DFT results

Cu1 Ga1 Ir1 Zn1 in I4̄m2, (100)-oriented surface, thickness t = 7.6 Å / vdW-DF-C09 / WF: 4.4 eV
A15 Nb₃Rh, Cu substituting for Rh, 1 out of 8 / MS0 (remark: doubtful: it includes the strain energy of another functional's geometry) / substitution energy E_sub: 1.6 eV
Cd5S3Se2 in Immm / PBEsol / heat of formation: -0.5 eV/atom
C2 Hf1 N2 Ti3 in P4mm, (110)-oriented surface, thickness t = 8.7 Å / r2SCAN / average nearest-neighbour interatomic distance: 2.076 angstrom / z_max − z_min of the slab's atomic positions: 6.832 angstrom / shortest nearest-neighbor distance: 1.955 angstrom
HfSeTe in Cm, sheet, 2 layers / rVV10 / density of electronic states g(E) within roughly 0.2 eV on either side of the Fermi level: 0.191 states/eV per atom
Pd7 Pt5 in Cm, neutral missing Pt atom (site 1 of 5), supercell size: 36 atoms / r2SCAN / density of electronic states g(E) within roughly 0.4 eV on either side of the Fermi level: 1.508 states/eV per atom
In5Ga3Te8 in I4/mmm, neutral H interstitial, 32-atom cell, from the pure elements / HSE06 (remark: doubtful: it includes the strain energy of another functional's geometry) / ΔEf: 0.4 eV
Cd2 S2 Se1 Te3 Zn4 in Cm / mTASK / harmonic average of the effective mass of holes over crystal directions: 0.313 m_0